Crystal	Symmetry	Theory	Result
CsISO2	Cm	r2SCAN meta-GGA	density 3.888 g/cc; mean nearest-neighbour distance 2.178 Å; mean O NN distance 1.816 Å; mean S NN distance 2.287 Å
Zr4P2Se3S	Pm	r2SCAN+D3(BJ)	density 5.272 g/cc; mean nearest-neighbour distance 2.628 Å; cell parameter a 6.433 Å; unit-cell parameter b 3.716 Å; unit-cell parameter c 9.413 Å; conventional unit cell angle β 103.1 degrees
RbAlTe2	C2/c	r2SCAN meta-GGA	density 3.874 g/cc; mean nearest-neighbour distance 2.915 Å; cell parameter a 8.508 Å; unit-cell parameter b 12.64 Å; unit-cell parameter c 6.575 Å; conventional unit cell angle β 116.9 degrees
MgSn2Zn2O5	R3m	r2SCAN meta-GGA	density 5.494 g/cc; mean nearest-neighbour distance 2.029 Å; cell parameter a 3.277 Å; unit-cell parameter c 46.06 Å; Sn-site bond length averaged over the 4 nearest neighbours 2.346 Å
Mg2Cd3S5	R3m	r2SCAN meta-GGA	density 3.734 g/cc; mean nearest-neighbour distance 2.487 Å; cell parameter a 4.097 Å; unit-cell parameter c 50.13 Å; S-site bond length averaged over the 4 nearest neighbours 2.509 Å
Cd3Hg2S5	I-4m2	r2SCAN meta-GGA	density 5.819 g/cc; mean nearest-neighbour distance 2.551 Å; cell parameter a 4.175 Å; unit-cell parameter c 29.43 Å; S-site bond length averaged over the 4 nearest neighbours 2.554 Å
CuCNSe	P63mc	r2SCAN meta-GGA	density 3.580 g/cc; mean nearest-neighbour distance 1.508 Å; cell parameter a 4.016 Å; unit-cell parameter c 11.19 Å; avg. 1NN shell distance (Se site) 1.823 Å
CdAlGeN3	P2_1	HSE06 hybrid DFT	density 5.824 g/cc; mean nearest-neighbour distance 1.915 Å; cell parameter a 5.667 Å; unit-cell parameter b 5.193 Å; unit-cell parameter c 5.677 Å; conventional unit cell angle β 119.9 degrees